Calculated properties

According to PBE0-D3(BJ)/SMD//B3LYP-D4, the aqueous cleavage of the Si-O bond of Si(OH)3-OH by two HF (associative route in 1 M pre-associated etchant with 3 extra explicit solvent waters) (remark: this method missed its lab check) has a relative Gibbs energy of the post-reaction complex (25 °C, separated reactants as zero) of -5.0 kJ/mol.
According to ωB97M-V/C-PCM//B3LYP-D4, Si-O cleavage by aqueous HF/CH3COOH in a Si(OH)₃-OSi(OH)₃ cluster representing SiO₂ (associative route in 1 M pre-associated etchant with 3 extra explicit solvent waters) (remark: this method missed its lab check) has a relative Gibbs energy of the post-reaction complex (25 °C, separated reactants as zero) of 6.6 kJ/mol.
According to ωB97M-V/SMD//B3LYP-D4, the aqueous cleavage of the Si-O bond of Si(OH)2-O in the ring Si(OH)2O(SiH2O)4 (a cluster model of SiO2) by acid hydrolysis with H3O⁺ (3 further explicit waters, etchant at 1 mol/L, associative path) (remark: this method missed its lab check; probably too high, as the hydronium must stay beside the bond) has a relative Gibbs energy of the post-reaction complex (25 °C, separated reactants as zero) of 52.2 kJ/mol.
According to ωB97M-V/SMD//B3LYP-D4, the aqueous-phase reaction of F⁻ with SiH₂(OH)-Si(SiH₃)₃ (Si cluster model) that breaks the Si-Si bond (associative pathway, 3 additional explicit waters, etchant concentration 1 mol/L) (remark: this method missed its lab check) has a relative Gibbs energy of the post-reaction complex (25 °C, separated reactants as zero) of -53.2 kJ/mol.
At the ωB97M-V/SMD//B3LYP-D4 level, the Si–O bond-breaking reaction of the SiO₂ model cluster Si(OH)₃-OSi(OH)₃ with AcOH in water (associative pathway, 3 additional explicit waters, etchant concentration 1 mol/L) (remark: this method missed its lab check) shows a relative Gibbs energy of the post-reaction complex (25 °C, separated reactants as zero) of 41.3 kJ/mol.
According to r2SCAN-D4/SMD//B3LYP-D4, the aqueous cleavage of the Si-O bond of Si(OH)2F-OSiH3 (a cluster model of SiO2) by two HF (3 further explicit waters, etchant at 1 mol/L, its parts already together, associative path) (remark: this method missed its lab check) has a relative Gibbs energy of the post-reaction complex (25 °C, separated reactants as zero) of -2.5 kJ/mol.
According to PBE0-D3(BJ)/SMD//B3LYP-D4, Si-Si bond cleavage in Si(OH)₃-SiH₃ (a cluster model of silicon) by OH⁻ in aqueous solution (associative pathway, 6 additional explicit waters, etchant concentration 1 mol/L) (remark: this method missed its lab check) has a relative Gibbs energy of the post-reaction complex (25 °C, separated reactants as zero) of -109.5 kJ/mol.
According to ωB97M-V/C-PCM//B3LYP-D4, the cleavage of the Sc–O bond by aqueous HF₂⁻ in the Sc(OH)F(H₂O)-OSc(OH)₂(H₂O) cluster model of Sc₂O₃ (microsolvated by 3 extra waters, 1 mol/L etchant, metal binds the entering ligand first) (remark: this method missed its lab check; includes the metal's uptake of water; the metal may hold too few waters; forms with a further bridge, which can be much lower, were left out) has a relative Gibbs energy of the post-reaction complex (25 °C, separated reactants as zero) of -136.2 kJ/mol.
According to ωB97M-V/SMD//B3LYP-D4, the aqueous cleavage of the B-O bond of B(OH)2-OSi(OH)3 (a cluster model of borosilicate glass) by water (helped by H2PO4⁻) (associative pathway, 3 additional explicit waters, etchant concentration 1 mol/L) (remark: this method missed its lab check) has a relative Gibbs energy of the post-reaction complex (25 °C, separated reactants as zero) of 0.0 kJ/mol.
At the PBE0-D3(BJ)/SMD//B3LYP-D4 level, Si-Si bond cleavage in Si(SiH₃)(OH)₂-SiH₃ (a cluster model of silicon) by NH₂O⁻ in aqueous solution (associative pathway, 3 additional explicit waters, etchant concentration 1 mol/L) (remark: this method missed its lab check) shows a relative Gibbs energy of the post-reaction complex (25 °C, separated reactants as zero) of -96.8 kJ/mol.
According to r2SCAN-D4/SMD//B3LYP-D4, the breaking of the Si-N bond of the SiN_x model cluster Si(NHSiH₃)₂(OH)-NHSiH₃ by the HF/H₃O⁺ pair in water (associative route in 1 M pre-associated etchant with 3 extra explicit solvent waters) (remark: this method missed its lab check) has a relative Gibbs energy of the post-reaction complex (25 °C, separated reactants as zero) of -57.7 kJ/mol.
At the ωB97M-V/C-PCM//B3LYP-D4 level, Hf-O bond breaking by aqueous H₂O₂ in the HfF₃-OSi(OH)₃ cluster model of Hf silicate without splitting the etchant's O-O bond (microsolvated by 3 extra waters, 1 mol/L etchant, metal binds the entering ligand first) (remark: this method missed its lab check; includes the metal's uptake of water; the metal may hold too few waters; forms with a further bridge, which can be much lower, were left out) shows a relative Gibbs energy of the post-reaction complex (25 °C, separated reactants as zero) of -96.9 kJ/mol.
According to r2SCAN-D4/SMD//B3LYP-D4, the aqueous cleavage of the Al-O bond of Al(OH)2(H2O)-OSi(OH)3 (a cluster model of a silicate of Al) by HF with H3O⁺ (3 further explicit waters, etchant at 1 mol/L, its parts already together, a path on which the metal first binds the new group) (remark: this method missed its lab check; includes the metal's uptake of water; the metal may hold too few waters; forms with a further bridge, which can be much lower, were left out) has a relative Gibbs energy of the post-reaction complex (25 °C, separated reactants as zero) of -45.0 kJ/mol.
According to ωB97M-V/C-PCM//B3LYP-D4, the aqueous cleavage of the Si-N bond of Si(NH2)3-NH2 (a cluster model of silicon nitride) by HO2⁻ (keeping its O-O bond) (associative pathway, 3 additional explicit waters, etchant concentration 1 mol/L) (remark: this method missed its lab check) has a relative Gibbs energy of the post-reaction complex (25 °C, separated reactants as zero) of -20.8 kJ/mol.
According to LC-ωPBE-D3(BJ)/SMD//B3LYP-D4, Si–N bond cleavage in the silicon nitride cluster model Si(NH₂)₃-NH₂ by two HF molecules in aqueous solution (associative route in 1 M pre-associated etchant with 3 extra explicit solvent waters) (remark: this method missed its lab check) has a relative Gibbs energy of the post-reaction complex (25 °C, separated reactants as zero) of -119.7 kJ/mol.
At the PBE0-D3(BJ)/SMD//B3LYP-D4 level, the aqueous reaction of the HF₂⁻ ion with Ti(OH)₃-NHTi(OH)₃ (a model cluster for the oxidised surface of titanium nitride) that breaks the Ti–N bond (microsolvated by 3 extra waters, 1 mol/L etchant, metal binds the entering ligand first) (remark: this method missed its lab check; includes the metal's uptake of water; the metal may hold too few waters; forms with a further bridge, which can be much lower, were left out) shows a relative Gibbs energy of the post-reaction complex (25 °C, separated reactants as zero) of -106.0 kJ/mol.
According to ωB97M-V/SMD//B3LYP-D4, the aqueous cleavage of the Si-N bond of Si(NHSiH3)(OSiH3)(OH)-NHSiH3 (a cluster model of silicon oxynitride) by acid hydrolysis with H3O⁺ (3 further explicit waters, etchant at 1 mol/L, associative path) (remark: this method missed its lab check) has a relative Gibbs energy of the post-reaction complex (25 °C, separated reactants as zero) of -24.5 kJ/mol.
At the r2SCAN-D4/SMD//B3LYP-D4 level, Ge–O bond cleavage in Ge(OH)₂F-OGe(OH)₃ (a cluster model of GeO₂) by H₃PO₄ in aqueous solution (associative pathway, 3 additional explicit waters, etchant concentration 1 mol/L) (remark: this method missed its lab check) shows a relative Gibbs energy of the post-reaction complex (25 °C, separated reactants as zero) of 7.6 kJ/mol.
According to r2SCAN-D4/SMD//B3LYP-D4, the aqueous cleavage of the Si-O bond of Si(OH)3-OAl(OH)3⁻ (a cluster model of a silicate of Al) by HF2⁻ (associative pathway, 3 additional explicit waters, etchant concentration 1 mol/L) (remark: this method missed its lab check; continuum solvation is poor at so high a charge; includes the metal's uptake of water; the metal may hold too few waters; forms with a further bridge, which can be much lower, were left out) has a relative Gibbs energy of the post-reaction complex (25 °C, separated reactants as zero) of 2.6 kJ/mol.
At the LC-ωPBE-D3(BJ)/SMD//B3LYP-D4 level, the aqueous cleavage of the Hf-O bond of Hf(OH)3-OY(OH)2(H2O) (a cluster model of doped or mixed HfO2) by acid hydrolysis with H3O⁺ (reactants plus 3 explicit H2O, etchant conc. 1 M, hydrolysis route) (remark: this method missed its lab check; a structure keeps a stray imaginary mode; includes the metal's uptake of water; the metal may hold too few waters; forms with a further bridge, which can be much lower, were left out) shows a relative Gibbs energy of the post-reaction complex (25 °C, separated reactants as zero) of -125.8 kJ/mol.
According to LC-ωPBE-D3(BJ)/SMD//B3LYP-D4, neutral Si–O bond hydrolysis in Si(OH)₂F–OSi(OH)₃ (SiO₂ cluster model) in water (associative pathway in pure water, 3 extra explicit H2O) (remark: this method missed its lab check) has a relative Gibbs energy of the post-reaction complex (25 °C, separated reactants as zero) of 19.3 kJ/mol.
According to r2SCAN-D4/SMD//B3LYP-D4, Si-Si bond cleavage in SiF₃-SiH₃ (a cluster model of silicon) by OH⁻ in aqueous solution (associative pathway, 3 additional explicit waters, etchant concentration 1 mol/L) (remark: this method missed its lab check) has a relative Gibbs energy of the post-reaction complex (25 °C, separated reactants as zero) of -175.5 kJ/mol.
At the r2SCAN-D4/SMD//B3LYP-D4 level, the splitting of Al(OH)F(H₂O)-OAl(OH)₂(H₂O) (Al₂O₃ model cluster) at the Al–O bond by H₂O₂ (its O–O bond remaining unbroken) under aqueous conditions (microsolvated by 3 extra waters, 1 mol/L etchant, metal binds the entering ligand first) (remark: this method missed its lab check; includes the metal's uptake of water; the metal may hold too few waters; forms with a further bridge, which can be much lower, were left out) shows a relative Gibbs energy of the post-reaction complex (25 °C, separated reactants as zero) of -0.6 kJ/mol.
According to ωB97M-V/C-PCM//B3LYP-D4, Ga–As bond cleavage in Ga(OH)₂(H₂O)-AsH₂ (a cluster model of GaAs) by H₃PO₄ in aqueous solution (microsolvated by 6 extra waters, 1 mol/L etchant, metal binds the entering ligand first) (remark: this method missed its lab check; a structure keeps a stray imaginary mode; includes the metal's uptake of water; the metal may hold too few waters) has a relative Gibbs energy of the post-reaction complex (25 °C, separated reactants as zero) of -30.6 kJ/mol.
At the ωB97M-V/SMD//B3LYP-D4 level, Si–O bond breaking by HF₂⁻(aq) in the Si(OH)₃-OB(OH)₂ cluster model of borosilicate glass (associative pathway, 3 additional explicit waters, etchant concentration 1 mol/L) (remark: this method missed its lab check) shows a relative Gibbs energy of the post-reaction complex (25 °C, separated reactants as zero) of -11.7 kJ/mol.
According to r2SCAN-D4/SMD//B3LYP-D4, Hf-O bond breaking by F⁻(aq) in HfO₂ modeled as a Hf(OH)₃-OHf(OH)₃ cluster (1 further explicit water, etchant at 1 mol/L, a path on which the metal first binds the new group) (remark: this method missed its lab check; includes the metal's uptake of water; the metal may hold too few waters; with so few waters the separated reactants lie too high, so the etchant seems too reactive; forms with a further bridge, which can be much lower, were left out) has a relative Gibbs energy of the post-reaction complex (25 °C, separated reactants as zero) of -55.1 kJ/mol.
At the r2SCAN-D4/SMD//B3LYP-D4 level, the aqueous-phase reaction of HF with the cyclic silicon nitride cluster Si(NH₂)₂NH(SiH₂NH)₃ that breaks the Si–N bond of Si(NH₂)₂-NH (associative pathway, 3 additional explicit waters, etchant concentration 1 mol/L) (remark: this method missed its lab check) shows a relative Gibbs energy of the post-reaction complex (25 °C, separated reactants as zero) of -78.0 kJ/mol.
At the ωB97M-V/C-PCM//B3LYP-D4 level, the aqueous cleavage of the Si-N bond of Si(NH2)2-NH in the ring Si(NH2)2NH(SiH2NH) (a cluster model of silicon nitride) by HF (3 further explicit waters, etchant at 1 mol/L, associative path) (remark: this method missed its lab check) shows a relative Gibbs energy of the post-reaction complex (25 °C, separated reactants as zero) of -141.4 kJ/mol.
At the r2SCAN-D4/SMD//B3LYP-D4 level, the splitting of GeCl(OH)₂-OGeH₃ (GeO₂ model cluster) at the Ge–O bond by H₂O₂ (its O–O bond remaining unbroken) under aqueous conditions (associative pathway, 3 additional explicit waters, etchant concentration 1 mol/L) (remark: this method missed its lab check) shows a relative Gibbs energy of the post-reaction complex (25 °C, separated reactants as zero) of 30.5 kJ/mol.
At the ωB97M-V/SMD//B3LYP-D4 level, the breaking of the Si-N bond of the SiN_x model cluster SiF₃-NH₂ by the HF/H₃O⁺ pair in water (associative route in 1 M pre-associated etchant with 3 extra explicit solvent waters) (remark: this method missed its lab check) shows a relative Gibbs energy of the post-reaction complex (25 °C, separated reactants as zero) of -105.3 kJ/mol.
According to r2SCAN-D4/SMD//B3LYP-D4, the aqueous oxidation of the Ge-Si bond of Ge(SiH3)F2-SiH3 (a cluster model of SiGe) by H2O2 (3 further explicit waters, etchant at 1 mol/L, multistep oxidation) (remark: this method missed its lab check; a structure keeps a stray imaginary mode) has a relative Gibbs energy of the post-reaction complex (25 °C, separated reactants as zero) of -430.9 kJ/mol.
According to PBE0-D3(BJ)/SMD//B3LYP-D4, the aqueous cleavage of the Si-Ge bond of SiH2(OH)-GeH3 (a cluster model of SiGe) by HF2⁻ (3 further explicit waters, etchant at 1 mol/L, associative path) (remark: this method missed its lab check) has a relative Gibbs energy of the post-reaction complex (25 °C, separated reactants as zero) of -69.9 kJ/mol.